At the r²SCAN level, GaAgZr4 (I422) (-2.4% strain along the [100] axis, no transverse cell relaxation) shows an average nearest-neighbor distance of 2.794 angstrom, a distance from silver to the closest atom in its first coordination shell of 2.586 angstrom and a first-shell Ag bond distance (max.) of 2.920 angstrom.
According to r²SCAN, SnCd5Se5Te (P3m1) (on the lattice of SnGe5Se5Te) has an average nearest-neighbor distance of 2.898 angstrom and an average Cd-site bond length (first coordination sphere) of 2.909 angstrom.
According to r²SCAN, MgGe2 (R-3m) (on the lattice of MgSi2) has an average nearest-neighbor distance of 2.567 angstrom and an average distance from the Ge site to its 3 nearest neighbors of 2.449 angstrom.
At the r²SCAN level, Zn6CuZr2 (P6/mmm) (same cell size and shape as Zr2AgZn6) shows an average nearest-neighbor distance of 2.614 angstrom and an average distance from the Cu site to its 14 nearest neighbors of 2.898 angstrom.
At the r²SCAN level, Cu2Pd3Ge (Cmmm) (-3% strain along the [010] axis, no transverse cell relaxation) shows an average nearest-neighbor distance of 2.559 angstrom, a distance from germanium to the closest atom in its first coordination shell of 2.541 angstrom and a first-shell Ge bond distance (max.) of 2.826 angstrom.
According to r²SCAN, MoNbTa (Imma) (same cell size and shape as ZrNbMo) has an average nearest-neighbor distance of 2.858 angstrom and an average distance from the Ta site to its 16 nearest neighbors of 3.237 angstrom.
At the PBEsol level, Mg2La (Fd-3m) (on the lattice of Mg2Y) shows an average nearest-neighbor distance of 3.167 angstrom and an average distance from the La site to its 16 nearest neighbors of 3.551 angstrom.
At the r²SCAN level, ordered Ga0.2Al0.8N (I4/m) (+1.5% strain along the [001] axis, no transverse cell relaxation) shows an average nearest-neighbor distance of 2.014 angstrom, a distance from nitrogen to the closest atom in its first coordination shell of 2.004 angstrom and a first-shell N bond distance (max.) of 2.081 angstrom.
At the r²SCAN level, NiCsH (Cmcm) (same cell size and shape as FrNiH) shows an average nearest-neighbor distance of 2.128 angstrom and an average distance from the Cs site to its 6 nearest neighbors of 3.277 angstrom.
At the r²SCAN level, Sc2SnSb (R-3m) (on the lattice of Sc2SnAs) shows an average nearest-neighbor distance of 2.829 angstrom and an average distance from the Sb site to its 6 nearest neighbors of 2.806 angstrom.
At the r²SCAN level, K2RbH2F (I4/mmm) (under biaxial strain of +1.5% in the (001) plane, other dimensions fixed) shows an average nearest-neighbor distance of 2.796 angstrom, a distance from potassium to the closest atom in its first coordination shell of 2.764 angstrom and a first-shell K bond distance (max.) of 2.865 angstrom.
At the r²SCAN level, ordered Mg0.75Cd0.25O (P4/nmm) (same cell size and shape as Mg3ZnO4) shows an average nearest-neighbor distance of 2.020 angstrom and an average distance from the Cd site to its 6 nearest neighbors of 2.158 angstrom.